Simulation summary

[r2SCAN] orthorhombic Ho2 O4 S1 Si1 (space group Pbcm, orthorhombic): conduction-band effective mass = 0.59 mₑ
[r2SCAN] rhombohedral Al7 Ca3 Zn2 (space group R-3m, rhombohedral): incompressibility = 66 GPa
[r2SCAN+rVV10] C6H12N2O5S (space group P-1): n-type DOS effective mass = 3.8 mₑ, conduction-band effective DOS at room temperature = 1.9e+20 cm⁻³, splitting between the lowest and second-lowest conduction bands = 0.16 eV, hole effective mass m_p* = 40 mₑ, DOS effective mass m*_DOS (holes) = 17 mₑ, effective density of states in the valence band at room temperature = 1.8e+21 cm⁻³
[r2SCAN] Sr2IrGa6 (space group P-3m1): intensity reflection coefficient at 450 nm = 51 %, intensity reflection coefficient at 550 nm = 64 %, intensity reflection coefficient at 633 nm = 66 %, intensity reflection coefficient at 650 nm = 67 %
[r2SCAN] LaMg2Ru (space group Pnma): mean atoms-in-molecules (AIM) basin volume for La = 27.0 Å^3, mean atoms-in-molecules (AIM) basin volume for Mg = 9.7 Å^3, mean atoms-in-molecules (AIM) basin volume for Ru = 47.7 Å^3
[r2SCAN] tetragonal Al1 Cu2 Se4 Sr1 (space group I-42m, tetragonal): intensity reflection coefficient at 450 nm = 25 %, intensity reflection coefficient at 550 nm = 18 %, intensity reflection coefficient at 633 nm = 21 %, intensity reflection coefficient at 650 nm = 20 %
[r2SCAN+rVV10] PrSmCl3 (space group C2/m): cell volume per atom = 28 Å³ per atom
[r2SCAN] tetragonal B1 Co1 Hf1 Ru2 (space group P4/mmm, tetragonal): Co NQCC (absolute value) = 43.4 MHz, highest nuclear quadrupole resonance frequency of cobalt = 9.30 MHz, V_zz at the Ru nucleus = -8.22 ×10²¹ V/m², asymmetry parameter of the electric field gradient at Ru = 0.96, Ru NQCC (absolute value) = 91.4 MHz, highest nuclear quadrupole resonance frequency of ruthenium = 24.3 MHz